Calculations on calcium fluorotitanate in Fm3̄m (-1% biaxial strain in the (001) plane) with HSE06+BSE yield an E_b^exc of the direct-exciton ground state of 3.752 eV, an energy of the lowest optically active exciton of 4.578 eV and a 589 nm refractive index with excitonic contributions included of 1.564.
With HSE06+BSE, we obtain for C₈H₁₄O₄ in P1 an E_b^exc of the direct-exciton ground state of 4.088 eV, an energy of the lowest optically active exciton of 5.891 eV and a 589 nm refractive index with excitonic contributions included of 1.648.
Calculations on SrCdH₄F₈ in F222 with HSE06+BSE yield an E_b^exc of the direct-exciton ground state of 1.778 eV, an energy of the lowest optically active exciton of 6.320 eV and a 589 nm refractive index with excitonic contributions included of 1.485.
With HSE06+BSE, we obtain for strontium aluminum niobate in Fm3̄m (-3% biaxial strain in the (001) plane) an E_b^exc of the direct-exciton ground state of 0.500 eV and a 589 nm refractive index with excitonic contributions included of 2.179.
With HSE06+BSE, we obtain for CsHgN₃O₆ in R3 (-4.5% biaxial strain in the (0001) plane, other dimensions held) an E_b^exc of the direct-exciton ground state of 1.966 eV.
Calculations on silicon(IV) oxide in I4̄2d (at 6 GPa) with HSE06+BSE yield an E_b^exc of the direct-exciton ground state of 1.363 eV and a 589 nm refractive index with excitonic contributions included of 1.570. As measured, SiO2 (quartz, P3121) at ambient pressure has a refractive index of 1.5442 (at 589 nm, 293 K). As measured, SiO2 (α-quartz, P3121) at ambient pressure has an exciton binding energy of 0.6 eV (single crystal, approximate, absorption edge minus first exciton peak).
With HSE06+BSE, we obtain for Cs₂KInF₆ in Fm3̄m (on the lattice of Cs2KNiF6) an E_b^exc of the direct-exciton ground state of 2.003 eV, an energy of the lowest optically active exciton of 6.862 eV and a 589 nm refractive index with excitonic contributions included of 1.600.
Calculations on mercuric cyanamide in P2₁/c with HSE06+BSE yield an E_b^exc of the direct-exciton ground state of 0.596 eV and a 589 nm refractive index with excitonic contributions included of 2.272.